HCOO adsorbed on Rh(211) precovered with 1.7 acac per nm², 1.78 nm² cell, acac: acetylacetonate by rev-vdW-DF2 -> total net Bader charge summed over the adsorbate atoms -0.55 e, adsorption-induced work function change -0.04 eV, ω_max of the adsorbate (harmonic) 2931 cm^-1
Ge(100)(2×1) with two H atoms per dimer (one on each Ge), etch step (*Ge)2(*GeH)Ge• + CF3I(g) → (*Ge)2(*GeH)GeI + CF3(g) (the dangling bond taking I from CF3I), 1.28 nm² cell by HSE06-D3(BJ)//r²SCAN+rVV10 with a ωB97M-V cluster correction (remark: not checked against measurements) -> ΔE_ads prior to reaction (< 0 when bound) -0.24 eV, E(separated products) − E(separated reactants) -0.38 eV, reaction energy from separated reactants to adsorbed products -0.47 eV, desorption energy E_des of the volatile product 0.10 eV
amorphous indium gallium zinc oxide with an atomic ratio of In:Ga:Zn = 2:3:1, Ga atom (bonded to 4 O; to 5 O without the defect; 3.79 Å from the defect) at an O vacancy holding one H (charge -1; as H on metal; the missing O was bonded to 1 In, 1 Ga and 2 Zn; nearest metals Zn at 1.8 Å, Zn at 1.9 Å, Ga at 2.1 Å, In at 2.4 Å and In at 3.4 Å) by HSE06 on r²SCAN geometries (remark: such values missed their lab check; a learned potential made the glass; metals trap two of the electrons, and in HSE06 such forms are almost never as stable as charge +1) -> NQCC C_Q for Ga-71 -6.2 MHz
Ru(0001), with a quarter layer of O in hcp hollows (2×2), C atom (in C6H6, which has no bond to the surface; bonded to H and 2 C; one of 6 alike) of reacted (benzene)(1,3-cyclohexadiene)ruthenium (split into C6H8Ru (on O and Ru) and C6H6 (with no bond to the surface)), coverage 0.99 per nm² by r²SCAN ΔSCF on r²SCAN+rVV10 geometries (remark: not checked against measurements; other products may be lower; a charge-transfer final state, so the main line may lie higher) -> core-level C 1s binding-energy shift (relative to C bonded to H, 2 C and Ru in gaseous Ru(C6H6)(chd), a mean over 6 such atoms, after adding the adsorbate-free surface's work function) -0.87 eV, final-state (screening) part of the C 1s shift (relative to C bonded to H, 2 C and Ru in gaseous Ru(C6H6)(chd), a mean over 6 such atoms, after adding the adsorbate-free surface's work function) -1.71 eV